DFT results

We ran r²SCAN on NbTiHfN$_{3}$ [I4mm] (under 3 GPa) and found that its length of lattice vector a is 3.099 Å, its unit-cell edge length c is 13.31 Å, its density ρ is 9.386 g cm⁻³, its nearest-neighbor distance averaged over all atoms is 2.134 Å, its minimum distance from Ti to its nearest neighbors is 2.121 Å and its largest Ti–ligand distance in the first coordination shell is 2.337 Å.

We ran PBEsol+U on paramontroseite vanadium(IV) oxide ((001) plane strained biaxially by -1%) and found that its mean density of states in a window of roughly ±0.4 eV centred on E$_{F}$ is 0.130 states/eV per atom, its spin polarisation near the Fermi level is 99.93 % and its max. atomic spin moment m$_{s}$ is 1.091 μB.

We ran GFN1-xTB (tight binding) on ordered Sn$_{0.25}$Si$_{0.75}$ [P$\bar{3}$m1] (uniaxial strain ε = +4.5% along [0001]) and found that its volume is 24.6 Å³/atom.

We ran r²SCAN+SOC on MoTa$_{2}$ [P4/mmm] and found that its volume is 17.1 Å³/atom.